Simulation summary

Calculations on C11H9N5O8 [Cc] with r2SCAN+rVV10 yield an electron effective mass for density of states calculations of 15 mₑ, a CB effective density of states at 300 K of 1.4e+21 cm^-3, an energy difference between the first and second conduction bands of 0.00 eV, an effective mass of holes of 16 mₑ, a DOS effective mass m*_DOS (holes) of 11 mₑ and a NV (300 K) of 9.7e+20 cm^-3.

With r2SCAN+U, we obtain for Sr4Nb3MoO12 [Im-3m] a real part of the dielectric constant at a wavelength of 633 nm of 4.5 and an ε″(633 nm) of 0.28.

Calculations on Ca2InBi6 [C2/m] with r2SCAN+rVV10 yield an occupied Bi 6p band center relative to the Fermi level of -2.32 eV.

Calculations on C14H11Cl2NO [Cc] with r2SCAN+rVV10 yield a dNN(H–N) of 1.02 angstrom, a dNN(C–H) of 1.08 angstrom, a dNN(C–O) of 1.23 angstrom, a distance between nearest carbon atoms of 1.38 angstrom and a dNN(C–Cl) of 1.73 angstrom.

Calculations on Sn-119 Moessbauer spectrometry of La2MgNi4Sn3 [P-4m2] with DFT-r2SCAN yield a ⟨δ⟩ relative to CaSnO3 or SnO2 of 1.66 mm/s.

Calculations on Tl2UGeTe4 [P2/m] with DFT-HSE06 yield a computed energy band gap of 0.96 eV.

Calculations on Zr7Co2Pt2 [Imm2] with DFT-r2SCAN yield a L* of 79, a CIELAB a* of 2, a b* coordinate in CIELAB colour space of 2 and a C* (CIELAB color) of 3.

Calculations on Ti2MoB2 [P4/mbm] with DFT-r2SCAN yield a shear modulus of elasticity of 163 GPa, a Young's modulus of elasticity of 395 GPa, a Poisson's ratio ν of 0.21, a mass density of 6.19 g/cm^3, a bulk modulus under hydrostatic loading of 228 GPa and a universal anisotropy of 0.02.